Relaxed structures from a DFT study of randomly placed Sn atoms on Al sites in NiAl (Pm-3m); 11.8 per 100 lattice sites, or 24% of the Al sites

They can include metastable forms, forms that only their symmetry keeps from distorting, and reference structures, such as a clean host or a free molecule. Many lattices were held, and may come from another functional. Learned potentials proposed many of the starting structures, and made any amorphous part.

A periodic cell (81 Al, 106 Ni and 25 Sn atoms), relaxed in PBEsol with the lattice free:
212
Lattice="0.0226 -11.7616 5.8275 2.9579 -5.8996 -11.6809 14.6422 2.9075 2.9046" pbc="T T T"
Al 4.462 -7.326 -10.267
Ni 2.984 -5.873 -8.854
Ni 5.959 -8.925 -8.841
Ni 3.019 -8.796 -8.848
Ni 8.799 -5.85 -8.788
Ni 5.963 -5.841 -8.828
Ni 11.799 -5.846 -8.775
Al 4.523 -13.313 -7.354
Al 4.509 -10.389 -7.413
Al 7.347 -10.381 -7.382
Sn 4.496 -7.375 -7.365
Al 7.426 -7.384 -7.408
Al 13.142 -7.377 -7.352
Al 4.481 -4.424 -7.404
Al 7.394 -4.433 -7.404
Al 10.302 -4.439 -7.357
Al 10.295 -7.35 -7.341
Al 13.174 -4.437 -7.304
Al 16.124 -4.401 -7.28
Ni 11.851 -11.927 -5.999
Ni 5.951 -8.969 -5.981
Ni 8.894 -5.913 -5.995
Ni 5.941 -5.823 -5.972
Ni 5.965 -3.002 -6.004
Ni 8.844 -2.986 -6.014
Ni 5.936 -14.713 -5.864
Ni 3.125 -11.842 -5.925
Ni 5.942 -11.831 -5.925
Ni 8.719 -11.815 -5.899
Ni 8.82 -8.862 -5.938
Ni 14.544 -8.856 -5.919
Ni 3.093 -8.837 -5.863
Ni 11.72 -8.748 -5.879
Ni 2.989 -5.964 -5.873
Ni 11.715 -5.912 -5.9
Ni 14.564 -5.863 -5.873
Ni 11.743 -3.046 -5.887
Ni 14.594 -3.026 -5.855
Ni 3.058 -17.581 -5.801
Ni 3.071 -14.774 -5.837
Ni 2.826 -2.782 -5.762
Al 4.524 -13.296 -4.457
Sn 16.168 -10.398 -4.47
Al 16.072 -4.45 -4.466
Al 4.511 -16.186 -4.422
Al 10.33 -16.164 -4.366
Al 7.37 -16.143 -4.398
Al 7.339 -13.254 -4.408
Al 13.28 -13.328 -4.402
Sn 10.308 -13.234 -4.428
Al 7.402 -10.356 -4.422
Sn 13.109 -10.354 -4.392
Al 10.213 -10.257 -4.422
Sn 7.346 -7.437 -4.424
Al 10.287 -7.358 -4.422
Al 13.119 -7.326 -4.439
Al 10.331 -4.511 -4.398
Al 13.135 -4.463 -4.41
Sn 4.412 -4.37 -4.425
Sn 7.474 -4.448 -4.369
Sn 10.311 -1.533 -4.376
Al 13.179 -1.53 -4.365
Sn 16.132 -1.482 -4.434
Sn 4.461 -10.342 -4.346
Al 4.444 -7.386 -4.312
Sn 16.131 -7.351 -4.334
Sn 1.353 -4.399 -4.288
Ni 3.093 -14.811 -3.05
Ni 5.949 -14.72 -2.97
Ni 8.752 -11.747 -2.953
Ni 11.721 -8.712 -2.954
Ni 14.515 -3.058 -2.968
Ni 8.822 -14.743 -2.932
Ni 11.818 -14.744 -2.909
Ni 14.606 -14.699 -2.857
Ni 14.614 -11.911 -2.871
Ni 6.035 -11.771 -2.908
Ni 8.842 -8.833 -2.909
Ni 14.516 -8.749 -2.859
Ni 11.709 -5.939 -2.925
Ni 14.456 -5.936 -2.949
Ni 11.735 -3.079 -2.87
Ni 2.843 -2.789 -2.921
Ni 11.842 -11.919 -2.825
Ni 2.809 -11.626 -2.805
Ni 2.946 -8.859 -2.814
Ni 5.899 -8.827 -2.785
Ni 2.91 -6.045 -2.846
Ni 5.896 -5.991 -2.804
Ni 8.924 -5.966 -2.822
Ni 6.001 -3.029 -2.751
Ni 8.878 -3.013 -2.736
Al 10.311 -13.303 -1.487
Al 16.141 -13.314 -1.533
Sn 4.405 -13.205 -1.505
Al 7.432 -13.237 -1.529
Al 7.344 -10.285 -1.455
Sn 10.319 -10.324 -1.459
Sn 16.096 -4.57 -1.52
Al 13.103 -1.518 -1.529
Al 13.213 -13.308 -1.414
Al 1.41 -10.255 -1.408
Al 4.416 -10.256 -1.399
Al 13.204 -10.292 -1.418
Sn 16.15 -10.326 -1.427
Al 1.449 -7.428 -1.398
Al 4.407 -7.44 -1.401
Al 7.4 -7.402 -1.391
Al 10.298 -7.366 -1.415
Al 13.132 -7.357 -1.421
Al 16.041 -7.393 -1.409
Sn 4.361 -4.496 -1.386
Al 7.436 -4.524 -1.369
Al 10.299 -4.504 -1.426
Al 13.114 -4.489 -1.435
Al 1.463 -4.432 -1.391
Al 7.444 -1.527 -1.411
Al 10.307 -1.511 -1.405
Al 1.48 -1.379 -1.436
Sn 4.451 -1.399 -1.447
Ni 11.673 0.01 -0.072
Ni 11.858 -11.798 0.002
Ni 14.559 -11.788 0.009
Ni 2.882 -11.696 -0.004
Ni 8.771 -11.744 -0.013
Ni 5.872 -11.646 -0.005
Ni 2.916 -8.85 -0.011
Ni 5.902 -8.83 0.005
Ni 14.594 -8.781 0.036
Ni 2.859 -6.001 0.032
Ni 5.937 -5.995 0.033
Ni 8.852 -5.96 0.037
Ni 11.722 -5.936 0.044
Ni 14.632 -3.164 0.05
Ni 5.947 -3.052 0.017
Ni 11.68 -3.051 -0.025
Ni 8.886 -3.038 -0.004
Ni 2.867 -2.914 0.043
Ni 8.918 0.011 -0.029
Ni 14.665 0.15 0.014
Ni 8.82 -8.827 0.055
Ni 11.787 -8.808 0.063
Ni 14.569 -5.951 0.059
Ni 2.935 0.059 0.055
Ni 5.797 0.105 0.114
Al 4.335 -13.126 1.431
Al 1.467 -10.276 1.438
Al 4.362 -10.239 1.409
Al 7.368 -10.234 1.417
Al 4.381 -7.393 1.417
Al 7.365 -4.522 1.421
Al 10.283 -4.49 1.445
Al 1.531 -4.443 1.431
Al 10.282 -1.481 1.446
Sn 13.198 -1.538 1.374
Al 10.221 1.485 1.44
Sn 7.279 -13.197 1.473
Al 1.428 -13.099 1.459
Al 10.306 -10.277 1.494
Al 13.184 -10.291 1.461
Al 16.022 -10.236 1.509
Al 1.479 -7.427 1.452
Al 7.361 -7.399 1.459
Al 10.306 -7.397 1.454
Al 13.172 -7.374 1.489
Al 4.408 -4.488 1.464
Al 13.156 -4.517 1.481
Al 4.364 -1.478 1.473
Sn 7.356 -1.485 1.454
Sn 13.145 1.538 1.5
Ni 5.755 -11.606 2.788
Ni 5.811 -8.809 2.823
Ni 5.815 -5.99 2.83
Ni 5.769 -2.996 2.84
Ni 2.922 -11.691 2.863
Ni 11.788 -11.719 2.938
Ni 14.58 -11.705 2.906
Ni 2.946 -8.839 2.872
Ni 8.867 -8.819 2.861
Ni 11.762 -8.843 2.907
Ni 14.604 -8.808 2.916
Ni 8.868 -5.979 2.851
Ni 0.154 -5.94 2.862
Ni 2.947 -5.941 2.85
Ni 11.729 -5.933 2.91
Ni 14.619 -5.934 2.919
Ni 14.724 -3.083 2.919
Ni 8.916 -3.003 2.852
Ni 11.641 -3.042 2.895
Ni 14.784 0.024 2.93
Ni 8.92 -11.766 2.964
Ni 11.58 0.042 2.952
Al 10.343 -10.281 4.349
Al 13.199 -10.269 4.344
Al 4.402 -7.382 4.317
Al 7.321 -7.396 4.282
Al 10.296 -7.41 4.293
Sn 7.347 -4.459 4.312
Al 10.292 -4.474 4.301
Al 13.185 -4.503 4.308
Sn 13.178 -1.505 4.343
Al 1.507 -10.277 4.364
Sn 7.332 -10.302 4.362
Al 4.349 -10.218 4.351
Al 13.193 -7.378 4.364
Ni 11.681 -5.984 5.727
Ni 5.771 -8.813 5.829
Ni 8.919 -8.817 5.78
Ni 11.703 -8.783 5.756
Ni 14.686 -8.774 5.805
Ni 14.714 -5.987 5.771
Al 13.196 -7.366 7.286

A periodic cell (81 Al, 106 Ni and 25 Sn atoms), relaxed in PBEsol with the lattice free:
212
Lattice="-2.9145 5.8598 -11.7172 2.9428 -11.7483 -5.8801 -14.624 -2.9228 0.0165" pbc="T T T"
Sn -4.383 -4.404 -16.203
Al -7.296 -7.451 -16.104
Al -10.217 -7.383 -16.146
Al -4.335 -7.423 -16.071
Al -13.167 -7.305 -16.124
Al -7.308 -4.434 -16.081
Al -1.424 -4.371 -16.124
Ni -11.681 -5.902 -14.769
Ni -2.868 -5.897 -14.756
Ni -11.519 -3.07 -14.79
Ni -8.699 -2.932 -14.793
Ni -8.702 -8.881 -14.707
Ni -11.795 -8.812 -14.712
Ni -8.651 -5.96 -14.747
Ni -5.884 -5.983 -14.693
Ni -14.674 -5.89 -14.676
Ni 0.029 -5.813 -14.727
Ni -5.863 -2.894 -14.74
Ni -2.868 -2.862 -14.651
Ni -14.753 -2.929 -14.578
Al -10.261 -10.274 -13.208
Al -13.133 -10.219 -13.204
Al -13.203 -7.375 -13.186
Sn -10.205 -7.442 -13.205
Al -7.251 -7.388 -13.213
Al -4.41 -7.386 -13.222
Sn -1.438 -7.323 -13.201
Sn -10.09 -4.45 -13.176
Al -7.247 -4.487 -13.186
Sn -13.171 -4.401 -13.222
Sn -4.371 -4.42 -13.153
Al -1.443 -4.381 -13.209
Sn -10.284 -1.38 -13.218
Al -7.258 1.465 -13.153
Al -16.103 -1.502 -13.084
Sn -7.238 -1.504 -13.119
Al -1.511 -1.497 -13.146
Al -13.245 -1.422 -13.099
Al -4.331 -1.447 -13.15
Al -4.377 1.399 -13.11
Ni -5.85 -8.794 -11.808
Ni -2.991 -8.761 -11.778
Ni -8.668 -8.883 -11.706
Ni -11.755 -8.833 -11.674
Ni 0.106 -8.752 -11.742
Ni -14.722 -5.973 -11.698
Ni -5.865 -5.959 -11.698
Ni 0.022 -5.833 -11.686
Ni -14.74 -2.918 -11.685
Ni -2.899 -2.928 -11.66
Ni -2.923 -0.028 -11.67
Ni -14.703 0.052 -11.692
Ni -11.731 0.148 -11.707
Ni -11.709 2.909 -11.684
Ni -2.893 2.883 -11.669
Ni -14.696 2.992 -11.683
Ni -11.646 -6.002 -11.634
Ni -8.617 -5.956 -11.64
Ni -2.94 -5.914 -11.625
Ni -11.567 -2.956 -11.623
Ni -5.82 -2.963 -11.57
Ni -5.772 0.031 -11.635
Ni -8.732 0.099 -11.637
Ni -8.753 2.883 -11.635
Ni -5.805 2.859 -11.638
Ni -8.682 -2.99 -11.544
Al -7.32 -10.252 -10.261
Sn -4.448 -10.303 -10.314
Al -10.222 -10.237 -10.298
Al -7.241 -7.408 -10.26
Al -4.39 -7.329 -10.254
Al -1.498 -4.448 -10.266
Al -1.524 -1.493 -10.263
Al -10.129 -1.418 -10.272
Al -4.359 4.399 -10.263
Al -13.17 -10.237 -10.25
Al -13.161 -7.408 -10.247
Al -10.147 -7.424 -10.235
Al -1.449 -7.287 -10.226
Sn -13.2 -4.496 -10.245
Al -10.079 -4.539 -10.241
Al -7.231 -4.47 -10.237
Al -4.389 -4.449 -10.201
Al -4.369 -1.48 -10.226
Sn -13.132 -1.406 -10.201
Al -7.261 -1.448 -10.184
Al -16.132 1.506 -10.243
Al -10.218 1.468 -10.234
Al -7.264 1.459 -10.235
Al -4.36 1.467 -10.231
Al -1.519 1.481 -10.247
Al -13.222 1.558 -10.232
Ni -11.694 -8.799 -8.866
Ni -11.473 -3.09 -8.946
Ni -11.759 -11.689 -8.812
Ni -8.739 -11.707 -8.751
Ni -8.661 -8.825 -8.816
Ni -5.861 -8.785 -8.759
Ni -2.876 -8.681 -8.76
Ni 0.047 -8.714 -8.786
Ni -11.56 -5.987 -8.816
Ni -8.661 -5.976 -8.816
Ni -5.83 -5.931 -8.797
Ni -2.943 -5.898 -8.807
Ni -0.001 -5.878 -8.822
Ni -0.063 -3.12 -8.799
Ni -8.697 -3.004 -8.839
Ni -5.818 -2.965 -8.817
Ni -2.955 -3.023 -8.833
Ni -14.742 -2.801 -8.755
Ni -5.797 0.016 -8.803
Ni -2.94 0.046 -8.816
Ni -14.71 0.081 -8.771
Ni -8.716 0.064 -8.819
Ni -11.72 0.174 -8.779
Ni -8.754 2.902 -8.787
Ni -5.843 2.903 -8.817
Ni -2.898 2.926 -8.834
Ni -5.796 -11.82 -8.641
Al -1.365 -10.179 -7.361
Al -13.124 -7.437 -7.405
Al -10.153 -7.387 -7.393
Al -4.383 -7.297 -7.355
Al 1.445 -7.312 -7.359
Al -10.087 -4.521 -7.431
Al -7.234 -4.454 -7.421
Al -1.493 -4.494 -7.39
Al -4.388 -4.427 -7.356
Sn -10.284 -1.481 -7.414
Al -7.225 -1.475 -7.41
Al -4.41 -1.482 -7.382
Al -4.38 1.445 -7.377
Al -7.271 1.469 -7.402
Al -10.266 -13.163 -7.282
Al -7.252 -10.301 -7.309
Sn -10.224 -10.249 -7.303
Al 1.478 -10.161 -7.322
Al -7.25 -7.383 -7.344
Al -1.432 -7.291 -7.344
Sn -13.047 -4.341 -7.324
Sn -1.488 -1.508 -7.332
Al -13.288 -1.311 -7.276
Al -10.214 1.504 -7.331
Al -1.509 1.563 -7.324
Sn -4.285 -10.288 -7.248
Ni -11.67 -6.061 -6.007
Ni -8.695 -5.943 -6.006
Ni 0.129 -3.091 -6.002
Ni -8.618 -2.948 -6.048
Ni -5.819 -2.931 -5.96
Ni -8.691 -0.038 -6.042
Ni 0.124 -11.69 -5.867
Ni 0.047 -8.705 -5.907
Ni -2.871 -8.63 -5.897
Ni -5.802 -5.909 -5.921
Ni -2.947 -5.895 -5.932
Ni 0.058 -5.887 -5.936
Ni -3.048 -2.949 -5.877
Ni -5.846 -0.069 -5.949
Ni -2.927 0.024 -5.895
Ni -11.78 0.083 -5.873
Ni -11.687 -14.566 -5.818
Ni -8.713 -11.767 -5.811
Ni -5.818 -11.849 -5.821
Ni -11.768 -11.703 -5.798
Ni -11.796 -8.814 -5.835
Ni -8.606 -8.829 -5.837
Ni -5.821 -8.776 -5.846
Ni -14.662 -2.757 -5.822
Ni -11.909 -2.673 -5.75
Ni -14.684 0.103 -5.834
Ni -3.001 -11.917 -5.736
Al -7.22 -10.346 -4.474
Al -7.208 -7.361 -4.467
Al -4.344 -7.303 -4.466
Sn -10.315 -4.363 -4.491
Al -4.405 -1.509 -4.469
Al -10.247 -10.324 -4.408
Al -13.151 -7.391 -4.377
Al -1.429 -7.293 -4.402
Al 1.444 -7.321 -4.389
Sn -7.289 -4.442 -4.386
Al -4.374 -4.42 -4.432
Sn -1.437 -4.38 -4.431
Al -7.262 -1.519 -4.439
Sn -10.18 -1.38 -4.353
Al -1.556 -1.381 -4.411
Sn -4.37 1.508 -4.415
Al -1.457 1.553 -4.402
Sn -10.196 -7.404 -4.35
Sn -13.306 -4.398 -4.293
Al -13.251 -1.283 -4.325
Ni -2.983 -2.944 -2.992
Ni -5.894 -0.117 -2.998
Ni -2.902 -5.866 -2.925
Ni 0.024 -5.896 -2.859
Ni -5.71 -5.844 -2.949
Ni -5.824 -2.942 -2.92
Ni -14.676 -2.705 -2.907
Ni -2.867 0.079 -2.92
Ni -11.764 -5.887 -2.762
Ni -8.979 -5.687 -2.757
Ni 0.088 -3.105 -2.802
Ni -8.767 -2.937 -2.773
Ni -11.804 -2.815 -2.818
Sn -1.377 -1.476 -1.485
Al -13.152 -4.345 -1.358
Al -10.34 -4.307 -1.352
Al -7.279 -4.337 -1.38
Al -7.335 -1.553 -1.405
Al -10.268 -1.467 -1.365
Sn -4.399 -1.438 -1.424

A periodic cell (81 Al, 106 Ni and 25 Sn atoms), relaxed in PBEsol with the lattice free:
212
Lattice="-0.0147 -5.8352 11.7154 -8.8116 8.7937 5.8893 -11.7063 -8.767 -2.9212" pbc="T T T"
Sn -13.101 -7.365 -1.494
Al -10.166 -7.384 -1.383
Ni -8.676 -5.955 0.023
Ni -5.885 -2.89 0.007
Ni -8.719 -2.818 -0.012
Ni -11.671 -8.814 0.078
Ni -11.715 -5.96 0.117
Ni -14.642 -5.791 0.161
Al -7.276 -4.363 1.418
Al -13.208 -7.361 1.483
Al -10.213 -7.379 1.454
Sn -10.214 -4.357 1.481
Al -4.461 -4.359 1.48
Al -16.077 -4.297 1.459
Al -13.209 -4.285 1.514
Al -7.315 -1.481 1.477
Al -4.407 -1.509 1.474
Al -1.489 -1.483 1.482
Al -13.2 -1.396 1.472
Al -10.226 -1.394 1.47
Sn -4.36 1.439 1.518
Ni -8.624 -5.972 2.803
Ni -14.615 -5.761 2.83
Ni -11.825 -5.82 2.846
Ni -11.729 -8.844 2.888
Ni -8.689 -8.8 2.89
Ni -5.836 -5.897 2.87
Ni -5.839 -2.866 2.905
Ni -14.618 -2.816 2.901
Ni -11.801 -2.781 2.933
Ni -8.764 -2.779 2.946
Ni -14.696 -0.021 2.917
Ni -11.692 -0.019 2.912
Ni -8.886 2.883 2.919
Ni -2.997 -2.891 2.979
Ni -17.607 -2.758 2.985
Ni -5.862 -0.091 3.009
Ni -2.944 -0.119 3.025
Ni -17.546 -0.014 3.014
Ni -8.816 -0.041 3.004
Ni -5.786 3 2.971
Al -13.198 -10.245 4.393
Al -10.231 -10.216 4.399
Sn -13.194 -7.283 4.429
Sn -10.174 -7.319 4.394
Al -7.258 -7.35 4.407
Sn -7.275 -4.406 4.389
Al -4.386 -4.369 4.41
Sn -16.124 -4.298 4.419
Al -13.226 -4.296 4.418
Al -4.421 -1.503 4.421
Al -1.481 -1.486 4.4
Al -16.092 -1.381 4.435
Al -13.221 -1.448 4.42
Al -10.29 -1.393 4.397
Al -7.332 -1.436 4.413
Al -16.121 1.445 4.442
Al -10.237 1.417 4.419
Al -7.321 1.42 4.414
Al -4.388 1.438 4.408
Sn -13.204 1.489 4.408
Sn -10.37 4.396 4.374
Sn -7.325 4.429 4.406
Sn -10.331 -4.296 4.498
Al -19.038 -1.407 4.456
Al -13.283 4.458 4.479
Ni -2.939 -0.106 5.792
Ni -8.769 0.03 5.838
Ni -5.889 -0.042 5.785
Ni -5.879 2.874 5.796
Ni -11.788 -11.579 5.879
Ni -14.674 -8.812 5.925
Ni -11.713 -8.796 5.921
Ni -8.716 -8.789 5.921
Ni -5.831 -5.887 5.931
Ni -8.7 -2.888 5.925
Ni -5.842 -2.884 5.918
Ni -2.966 -2.91 5.887
Ni -17.575 -2.761 5.896
Ni -11.889 -2.844 5.932
Ni -0.078 -2.848 5.867
Ni -17.54 0.001 5.911
Ni -14.667 -0.033 5.919
Ni -11.77 0.005 5.906
Ni -8.77 2.826 5.894
Ni -14.693 2.984 5.923
Ni -11.821 5.922 5.89
Ni -8.765 5.98 5.936
Ni -8.8 8.651 5.857
Ni -14.651 -5.763 6.013
Ni -11.776 -5.799 6.036
Ni -8.764 -5.849 6.01
Ni -14.627 -2.849 5.953
Ni -11.82 2.936 5.991
Al -13.213 -10.158 7.274
Al -10.228 -10.166 7.276
Al -7.307 -7.309 7.328
Al -4.407 -7.261 7.319
Al -4.414 -4.376 7.284
Al -1.535 -4.364 7.334
Al -4.4 -1.5 7.33
Al -7.28 -1.428 7.289
Al -16.059 1.429 7.326
Al -7.325 1.44 7.283
Sn -4.433 1.418 7.317
Al -10.303 1.471 7.298
Al -7.323 4.425 7.326
Al -16.127 -7.289 7.37
Al -13.216 -7.287 7.388
Al -10.246 -7.301 7.372
Al -10.28 -4.414 7.422
Al -7.314 -4.39 7.374
Al -16.094 -4.333 7.417
Al -13.214 -4.337 7.363
Al -19.023 -1.391 7.388
Al -16.101 -1.425 7.357
Al -13.259 -1.423 7.392
Sn -10.253 -1.448 7.371
Al -13.227 1.46 7.395
Sn -10.262 4.405 7.438
Ni -11.841 -11.567 8.654
Ni -11.724 -8.694 8.727
Ni -5.896 -2.895 8.699
Ni -8.715 0.109 8.741
Ni -8.664 2.818 8.7
Ni -8.636 -11.736 8.824
Ni -14.708 -8.695 8.759
Ni -8.734 -8.697 8.751
Ni -5.899 -8.724 8.815
Ni -17.519 -5.891 8.818
Ni -14.715 -5.868 8.777
Ni -11.713 -5.89 8.776
Ni -8.789 -5.858 8.78
Ni -5.908 -5.893 8.752
Ni -2.908 -5.887 8.755
Ni -8.802 -3.028 8.806
Ni -11.744 -2.89 8.84
Ni -2.915 -2.856 8.757
Ni -17.5 -2.791 8.823
Ni -14.716 -2.836 8.823
Ni -14.661 0.019 8.835
Ni -11.848 0.018 8.842
Ni -5.898 -0.003 8.818
Ni -5.903 2.873 8.832
Ni -11.905 2.967 8.82
Ni -8.796 6.013 8.826
Sn -10.201 -10.246 10.196
Al -10.258 -7.261 10.236
Al -7.334 -7.307 10.226
Al -4.435 -7.337 10.232
Al -7.371 -4.443 10.216
Sn -4.432 -4.374 10.198
Al -1.49 -4.387 10.173
Sn -10.288 1.52 10.237
Sn -7.358 4.433 10.235
Al -7.287 -10.202 10.264
Sn -13.238 -10.134 10.309
Al -16.107 -7.266 10.274
Al -13.215 -7.256 10.264
Al -16.138 -4.359 10.283
Sn -13.219 -4.369 10.28
Al -10.243 -4.41 10.256
Sn -19.057 -4.334 10.305
Al -10.338 -1.47 10.313
Sn -7.381 -1.466 10.275
Al -16.114 -1.406 10.298
Al -13.233 -1.403 10.266
Al -4.399 -1.388 10.251
Al -13.263 1.505 10.304
Al -7.296 1.473 10.312
Al -10.348 4.478 10.357
Ni -8.811 -5.893 11.647
Ni -2.939 -2.804 11.621
Ni -5.909 -5.957 11.678
Ni -2.935 -5.981 11.665
Ni -17.524 -5.89 11.729
Ni -11.688 -5.88 11.729
Ni -11.644 -2.952 11.744
Ni -14.779 -2.89 11.742
Ni -8.918 -2.934 11.711
Ni -11.763 0.037 11.732
Ni -14.688 0.06 11.733
Ni -14.708 -8.636 11.794
Ni -11.737 -8.588 11.762
Ni -14.734 -5.86 11.776
Ni -17.512 -2.804 11.756
Ni -5.799 -2.772 11.804
Ni -8.839 0.058 11.82
Ni -5.847 0.054 11.78
Ni -8.879 2.94 11.814
Ni -11.794 3.003 11.775
Al -16.155 -7.259 13.226
Al -16.098 -4.375 13.203
Al -13.224 -4.432 13.183
Al -10.291 -4.437 13.158
Sn -7.376 -4.373 13.178
Sn -13.211 -1.467 13.221
Al -16.158 -1.416 13.244
Al -10.251 -1.433 13.151
Al -7.355 -1.384 13.211
Al -4.434 -1.346 13.218
Al -10.324 1.497 13.219
Al -7.341 1.472 13.2
Sn -19.058 -4.332 13.288
Ni -11.66 -3.051 14.537
Ni -11.793 0.147 14.649
Ni -8.846 0.097 14.576
Ni -5.837 0.101 14.626
Ni -14.774 -2.895 14.687
Ni -8.898 2.876 14.658
Al -10.291 1.5 16.125
Al -7.349 1.505 16.094
